{"compound": "HfCl4 on the pristine trigonal α-quartz SiO2 (0001) surface closed by siloxane bridges", "system": "coverage 0.70 per nm², intact", "method": "r2SCAN+rVV10", "adsorption-induced deformation energy of the surface [eV]": 0.01, "adsorbate deformation energy [eV]": 0.01, "adsorbate-surface interaction energy E_int at the adsorbed geometry [eV]": -0.41, "nonlocal vdW term of the adsorption energy [eV]": -0.29, "change in vibrational zero-point energy (ZPE) due to adsorption [eV]": 0.01, "highest harmonic wavenumber of the adsorbate [cm-1]": 397}
{"compound": "Si-I", "system": "interstitial germanium, net spin 0 μB at charge +2 and 1 μB at charge +1", "method": "DFT-HSE06", "remark": "one charge is never the lowest (negative U); such energies were too low in their lab check", "vertical defect-to-conduction-band transition energy, initial charge +1 [eV]": 0.56, "vertical optical emission energy, defect to valence band, charge +1 before capture [eV]": 0.58}
{"compound": "a shorted capacitor of polar (Pca21) Hf0.5Zr0.5O2 (111) between Mo(111) electrodes", "system": "6 cation planes thick, ordered alloy, bcc Mo strained to fit the film, abrupt single-domain model, polarization counted from cubic fluorite", "method": "r2SCAN+rVV10", "remark": "not checked against measurements; the electrode is strained by up to 7.2%", "polarisation along the film normal at mid-thickness as a proportion of its bulk value [%]": 114}
{"compound": "rutile TiO2 with 2 Al for Ti and 1 O vacancy in 16 formula units", "system": "lowest arrangement found, (001) film clamped to the lattice of RuO2, space group Cm", "method": "DFT-PBEsol", "remark": "not checked against measurements; the rutile cell can't hold a distortion that may lower it", "frequency of the lowest optical mode at Γ in the 47-atom cell without LO-TO splitting [cm-1]": 20, "Gamma-point frequency of the top optical branch (47-atom cell, nonanalytic term omitted) [cm-1]": 904}
{"compound": "Si–O bond cleavage in Si(OH)3-OTi(OH)3 (titanium silicate cluster model) by HF in aqueous solution", "system": "3 further explicit waters, etchant at 1 mol/L, associative path", "method": "ωB97M-V/C-PCM//B3LYP-D4", "remark": "this method missed its lab check; the change with temperature is unreliable; the metal has fewer neighbors than in many solids, so may react far more easily than its film; the metal may hold too few waters; forms with a further bridge, which can be much lower, were left out", "log₁₀(k_TST/s⁻¹) per bond (80 °C, [etchant] = 1 M)": 3.1}
{"compound": "wurtzite ZnO with La on 12.5% of the cation sites and compensating vacancies on 6.25% of the cation sites", "system": "stress-free, one quasi-random Zn39La6O48 cell", "method": "DFT-PBEsol", "remark": "not checked against measurements", "piezoelectrically stiffened longitudinal sound velocity along the c axis [km s⁻¹]": 5.51}
{"compound": "hydroxylated monoclinic ZrO2 (-111) surface with a bridging OH density of 4.5 nm⁻²", "system": "reaction O-H* + Hf(NO3)4 → O-Hf(NO3)3* + HNO3, 1.33 nm² cell, gas at 10 Pa", "method": "transition-state theory on HSE06-D3(BJ)//r2SCAN+rVV10", "remark": "r2SCAN+rVV10 missed its lab check on sticking probabilities; a higher saddle may lie on the way; a lower path may exist; includes a rearrangement of the surface; the adsorbed molecule has a nearly broken bond; the saddle may be that of another motion", "log10 of the site-normalised net rate (s⁻¹) at 150 °C, parallel reactions not considered": -11.0, "log10 of the site-normalised net rate (s⁻¹) at 250 °C, parallel reactions not considered": -5.3, "log10 of the site-normalised net rate (s⁻¹) at 350 °C, parallel reactions not considered": -1.6, "log10 of the site-normalised net rate (s⁻¹) at 450 °C, parallel reactions not considered": 0.7}
{"compound": "a-InGaZnO4", "system": "In atom (bonded to 5 O; 3.94 Å from the defect) at an O vacancy holding two H (charge 0; as one H on metal and a hydroxyl; the missing O was bonded to 3 In; nearest metals In at 2.0 Å, In at 2.1 Å, In at 2.3 Å, Zn at 3.0 Å and Zn at 3.2 Å)", "method": "DFT-r2SCAN", "remark": "not checked against measurements; a learned potential made the glass; it may ionize in a larger cell; includes a lasting rearrangement of the glass; with the core hole its sign may differ", "In 1s BE shift (initial state only) vs. mean In BE of the defect-free film [eV]": 0.56, "In 1s BE shift (initial state only, same atom, defective minus pristine) [eV]": 0.07}
{"compound": "monoclinic Ga2O3", "system": "nitrogen substitutional on oxygen, threefold (two tetrahedral Ga neighbors) O site, neutral, 1 unpaired electron", "method": "DFT-HSE06", "smallest eigenvalue of the on-site force-constant matrix of N [eV/Å²]": 6.3, "on-site force constant of N along the intermediate principal axis [eV/Å²]": 24.1, "N self-force constant along the stiffest principal axis [eV/Å²]": 25.5}
{"compound": "a-In2O3", "system": "O atom (bonded to 4 In at 2.14 to 2.31 Å), defect-free, quenched sample 3", "method": "LAK on r2SCAN geometries", "remark": "such values missed their lab check; a learned potential made the glass", "C_Q(¹⁷O) [MHz]": 5.23}
{"compound": "reactant complex of the gas-phase oxidative addition Ir(acac)(cod) + HCl → IrH(acac)(cod)Cl", "system": "singlet; acac: acetylacetonate, cod: 1,5-cyclooctadiene", "method": "r2SCAN-D4//ωB97X-D3(BJ)", "remark": "not checked against measurements", "ΔH_298 with respect to the isolated reactants [kJ/mol]": -46.2}
{"compound": "NaCl-type AlN with Sc substituting 4.17% of the cations", "system": "stress-free, one quasi-random Al46Sc2N48 cell", "method": "DFT-r2SCAN", "cell length a [Å]": 4.063}
{"compound": "Rh", "space_group": "Fm-3m", "system": "Nb on Rh's site", "method": "DFT-PBEsol", "remark": "this method missed its lab check", "relaxation volume ΔV_rel [Å³]": 3.4, "rate of change of formation energy with (111) in-plane biaxial tensile strain [meV/%]": -91, "slope of defect formation energy vs. axial tensile strain, uniaxial stress in the [100] direction [meV/%]": -24}
{"compound": "YSi", "space_group": "Cmcm, No. 63", "system": "native silicon interstitial", "method": "PBEsol + dilute-defect thermodynamics", "remark": "not checked against measurements", "effective defect formation energy in the stoichiometric compound at low temperature [eV]": 2.94}
{"compound": "gas-phase reaction BCl3(C2H4) → BCl3 + C2H4", "method": "CCSD(T)//PBE0-D3(BJ)", "remark": "a ligand is only loosely held", "bond dissociation energy at 298 K (as an enthalpy) [kJ/mol]": 6.2}
{"compound": "reaction Ir(EtCp)(cod)* → Ir(cyclo[C(CHCH3)CHCHCHCH])(cod)* + H* on Ir(111) precovered with 1.2 (EtCp) per nm²", "system": "1.61 nm² cell, cod: 1,5-cyclooctadiene", "method": "rev-vdW-DF2", "remark": "this method missed its lab check on clean surfaces' barriers; the barrier may be too high, as the path starts above the reactants' lowest state; it binds differently on the clean surface", "change in transition-state energy from the clean surface, with both energies relative to the gas [eV]": 0.40}
{"compound": "two-atom system of uncharged F and I in free space", "system": "lowest electronic state found, relative to the separate atoms", "method": "scalar-relativistic MP2", "remark": "not checked against measurements", "pair potential V(r) at r = 0.5 Å [eV]": 937.0, "pair potential V(r) at r = 0.6 Å [eV]": 533.7, "pair potential V(r) at r = 0.7 Å [eV]": 325.0, "pair potential V(r) at r = 0.8 Å [eV]": 203.8, "pair potential V(r) at r = 0.9 Å [eV]": 125.5, "pair potential V(r) at r = 1 Å [eV]": 74.78}
{"compound": "gas-phase dissociative electron attachment e⁻ + Si(NMe2)3(OMe) → Si(NMe2)3⁻ + OCH3", "method": "PBE0-D3(BJ)//ωB97X-D3(BJ)", "remark": "not checked against measurements", "thermodynamic energy threshold E_thr at 0 K [eV]": 3.97}
{"compound": "Pt(MeCp)Me3 adsorbed on amorphous Al2O3 with 7.2 F per nm²", "system": "coverage 0.90 per nm², intact", "method": "r2SCAN+rVV10", "remark": "one small patch, and a learned potential made the glass; the surface is metastable, as it has a lower form", "total Bader charge summed over the adsorbate atoms, net of nuclear charge [e]": 0.08, "E_vac(after adsorption) − E_vac(before adsorption) [eV]": -0.96}
{"compound": "amorphous 3:1:2 indium-gallium-zinc oxide", "system": "O atom (bonded to 2 In and 1 Zn; 2.92 Å from the defect) at an O vacancy (charge +2; the missing O was bonded to 1 In, 1 Ga and 2 Zn; nearest metals Zn at 2.6 Å, Zn at 2.9 Å, Ga at 3.1 Å, In at 3.1 Å and In at 3.4 Å)", "method": "DFT-r2SCAN", "remark": "such values missed their lab check; a learned potential made the glass; includes a lasting rearrangement of the glass", "C_Q(¹⁷O) [MHz]": 6.40, "electric-field-gradient (EFG) asymmetry η": 0.48}
{"compound": "a (001) superlattice of rutile TiO2 and GeO2", "system": "2 and 2 cation planes in turn, stress-free, space group P-421m", "method": "r2SCAN+rVV10", "remark": "not checked against measurements", "relative contribution of O orbitals to the VB edge": 0.99, "Ti weight at the conduction band minimum (CBM)": 0.85, "Ge weight at the conduction band minimum (CBM)": 0.09, "O weight at the conduction band minimum (CBM)": 0.05}
{"compound": "TiSi(210) surface reaction CH2CHC* → CHCHC* + H* (Si-terminated slab, cell edges b < c < a)", "method": "rev-vdW-DF2", "remark": "this method missed its lab check", "intrinsic activation energy of the surface step, from the adsorbed reactant [eV]": 0.82}
{"compound": "the reaction CHOH* → HCO* + H* on Al-terminated θ-CuAl2(001)", "method": "rev-vdW-DF2", "remark": "this method missed its lab check", "intrinsic activation energy of the surface step, from the adsorbed reactant [eV]": 0.75}
{"compound": "β-Si3N4", "system": "interstitial rhodium, net spin 1 μB at charge -2 and 0 μB at charge -3", "method": "HSE06 + one-dimensional multiphonon theory", "remark": "one charge is never the lowest (negative U); the same atoms are lower as another defect; the repulsion is overstated; such values missed their lab check badly, and real capture can be far faster", "electron capture cross-section σn at room temperature via direct multiphonon emission, defect charge q = -2 before capture [cm²]": 1.2e-19, "electron capture cross-section σn at 150 K via direct multiphonon emission, defect charge q = -2 before capture [cm²]": 3.7e-21, "electron capture cross-section σn at 450 K via direct multiphonon emission, defect charge q = -2 before capture [cm²]": 5.5e-19, "electron capture coefficient Cn at room temperature by direct multiphonon capture, initial charge state -2 [cm³/s]": 1.6e-12, "activation energy of the electron capture cross-section near 300 K, charge state -2 [eV]": 0.11}
{"compound": "HfO2(-111) (monoclinic, hydroxylated, 2.3 terminal OH nm⁻² + 2.3 bridging OH nm⁻²)", "system": "F atom (in C5HF6O2; bonded to C; one of 6 alike) of reacted hexafluoroacetylacetone (enol) (split into C5HF6O2 (on Hf) and H (on O)), coverage 0.76 per nm²", "method": "r2SCAN ΔSCF on r2SCAN+rVV10 geometries", "remark": "not checked against measurements; other products may be lower", "F 1s core-electron binding energy (CEBE) shift referenced to an isolated Hhfac molecule (F attached to C, 1.35 Å from the adjacent heavy atom) [eV]": -0.92, "initial-state part of the F 1s shift (relative to F bonded to C in gaseous Hhfac, 1.35 Å from its heavy neighbour) [eV]": -0.08, "final-state (screening) part of the F 1s shift (relative to F bonded to C in gaseous Hhfac, 1.35 Å from its heavy neighbour) [eV]": -0.84}
{"compound": "CH3CH(ads) → CH2CH(ads) + H(ads) on Si-terminated PtSi(011) (axes b < a < c)", "method": "optB88-vdW//rev-vdW-DF2", "remark": "the same calculation in rev-vdW-DF2 missed its lab check", "intrinsic activation energy of the surface step, from the adsorbed reactant [eV]": 0.41}
{"compound": "the reaction CH3N(CH)CH2* + O* → CH3N(C)CH2* + OH* on Mo(110)", "method": "RPBE//rev-vdW-DF2", "remark": "not checked against measurements", "reaction energy for separately adsorbed reactants and products [eV]": 0.74}
{"compound": "amorphous 1:4:1 indium-gallium-zinc oxide", "system": "O atom (bonded to 1 In and 2 Ga; 2.85 Å from the defect) at an O vacancy holding one H (charge +1; as H on metal; the missing O was bonded to 1 In and 2 Ga; nearest metals Ga at 1.9 Å, In at 2.5 Å, Ga at 2.9 Å, Ga at 2.9 Å and Ga at 3.3 Å)", "method": "HSE06 on r2SCAN geometries", "remark": "such values missed their lab check; a learned potential made the glass", "C_Q(¹⁷O) [MHz]": 4.60}
{"compound": "Si2N2O", "space_group": "Cmc21", "system": "Fe on Si's site, charge -1, spin 5/2, about C1 symmetry, nucleus: Fe with 1 O at 1.82 Å and 3 N at 1.89 to 1.91 Å, part of the defect and with the most spin", "method": "DFT-HSE06", "remark": "transition-metal guests' couplings missed their lab check; the orbital term is left out, and may be large", "⁵⁷Fe hyperfine principal value of smallest magnitude [MHz]": -16.2, "⁵⁷Fe hyperfine coupling constant A2 (principal values A1, A2, A3 in order of magnitude) [MHz]": -16.4, "principal ⁵⁷Fe hyperfine coupling constant of largest magnitude [MHz]": -16.7, "core polarisation contribution to the ⁵⁷Fe Fermi contact coupling [MHz]": -27.6}
{"compound": "Al(C2H5)3Cl* + Ti(CH3)Cl2* -> Al(C2H5)2Cl* + Ti(C2H5)(CH3)Cl2* on γ-TiAl(110) with Al termination", "method": "r2SCAN+rVV10//rev-vdW-DF2", "remark": "this method puts whole depositions too far uphill; the energy of spin polarization is rev-vdW-DF2's; the slab's lower magnetic state isn't used", "reaction energy for separately adsorbed reactants and products [eV]": -1.00}
{"compound": "otherwise H-saturated Ge(001)(2×1)", "system": "reaction Cl* + H* → HCl(g) (recombinative desorption) at the two atoms of one dimer (Ge-Cl and Sn-H), 2.56 nm² cell", "method": "HSE06-D3(BJ)//r2SCAN+rVV10 with a ωB97M-V cluster correction", "remark": "not checked against measurements", "reaction energy to the separated products [eV]": 1.81, "reaction energy ΔE before by-product desorption, products adsorbed [eV]": 1.48, "desorption energy of the volatile product [eV]": 0.33}
{"compound": "tetragonal BaTiO3", "space_group": "P4mm", "system": "Mg on Ti's site", "method": "DFT-r2SCAN", "remark": "the perfect host is probably unstable at 0 K", "unpaired-electron count n_unp at a net charge of 0": 0.0, "unpaired-electron count n_unp at a net charge of -1": 1, "unpaired-electron count n_unp at a net charge of -2": 0.0}